| Compound | Symmetry | Method | Result |
|---|---|---|---|
| C15H15NO4 | P-1 | r²SCAN+rVV10 shifted to the HSE06 gap | refractive index n at 32° from [100] (λ = 589 nm) 1.64; n (λ = 589 nm, E at 48° to c) 1.90; refractive index at 589 nm for light polarized at 34° to b 1.99 |
| NaRuCl5 | C2/c | r²SCAN+rVV10 shifted to the HSE06 gap | refractive index n at 33° from [100] (λ = 589 nm) 2.35; n (λ = 589 nm, E at 49° to c) 2.46; refractive index n_b at 589 nm 3.00 |
| RuBi4Br2 | C2/m, no. 12 | r²SCAN+rVV10 shifted to the HSE06 gap | n (λ = 589 nm, E at 23° to c) 3.90; refractive index n at 63° from [100] (λ = 589 nm) 4.18; refractive index n_b at 589 nm 4.21 |
| P2Se | Cm, no. 8 | r²SCAN+rVV10 shifted to the HSE06 gap | refractive index at 589 nm normal to the bc plane 2.79; refractive index n in the crystallographic c direction at λ = 589 nm 3.25; refractive index n_b at 589 nm 3.42 |
| Rb3TlNp2Se6 | C2/m, no. 12 | r²SCAN+rVV10 shifted to the HSE06 gap | n (λ = 589 nm, E at 32° to c) 2.40; refractive index n_b at 589 nm 2.49; refractive index n at 48° from [100] (λ = 589 nm) 2.65 |
| VI2 | R-3m, no. 166 | r²SCAN+U+rVV10 shifted to the HSE06 gap | real part of the refractive index at 589 nm with the electric field perpendicular to c 2.25; refractive index n in the crystallographic c direction at λ = 589 nm 2.16 |
| BiSiTe3 | R-3, no. 148 | r²SCAN+rVV10 shifted to the HSE06 gap | real part of the refractive index at 589 nm with the electric field perpendicular to c 5.58; refractive index n in the crystallographic c direction at λ = 589 nm 4.68 |
| GdYH2I4 | P-6m2, no. 187 | r²SCAN+rVV10 shifted to the HSE06 gap | real part of the refractive index at 589 nm with the electric field perpendicular to c 2.32; refractive index n in the crystallographic c direction at λ = 589 nm 2.30 |